Simulation summary

Formula; Theory; Remark; Barrier to pass through the sheet from its deepest site [eV]
single Zr atom on suspended graphene with one C vacancy and N substituted at all 3 rim sites; rev-vdW-DF2 on r²SCAN+rVV10 geometries; "not checked against measurements; leaving the opening costs more"; 1.90
lone zirconium atom on a free-standing one-layer GaS membrane with one missing S atom in the top face; RPBE on r²SCAN+rVV10 geometries; "not checked against measurements; may not be converged; leaving the opening costs more; a lower state that displaces an atom of the sheet isn't counted"; 1.19
Sc adatom on freestanding h-BN (monolayer) with a Stone-Wales bond-rotation defect; HSE06+rVV10 on r²SCAN+rVV10 geometries; "not checked against measurements; the highest hop lies on one face, not in the crossing"; 3.82
Pt adatom on free-standing 1H-TaS2 monolayer with a Ta monovacancy; RPBE on rev-vdW-DF2 geometries; "not checked against measurements; leaving the opening costs more"; 0.27
single Hf atom on freestanding h-BN monolayer with a 21.8° tilt grain boundary of pentagon-heptagon (5-7) pairs containing N-N bonds; HSE06+rVV10 on r²SCAN+rVV10 geometries; "not checked against measurements; the highest hop lies on one face, not in the crossing; assumes that the spin changes freely"; 4.02
one Ti atom on free-standing monolayer 1H-MoSe2 with a vacancy of one Mo and all its six Se neighbours; HSE06+rVV10 on r²SCAN+rVV10 geometries; "not checked against measurements; may not be converged; the empty opening is metastable; leaving the opening costs more"; 1.17
lone H atom on free-standing graphene missing two adjacent carbon atoms; rev-vdW-DF2 on r²SCAN+rVV10 geometries; "r2SCAN+rVV10 missed the one such barrier measured; only between two bound sites, not for getting free; leaving the opening costs more; partly strain, at r2SCAN+rVV10's lattice constant"; 0.05
one Ti atom on free-standing pristine monolayer 1H-MoS2, at 6% biaxial tension; rev-vdW-DF2 on r²SCAN+rVV10 geometries; "not checked against measurements; may not be converged; the highest hop lies on one face, not in the crossing"; 1.29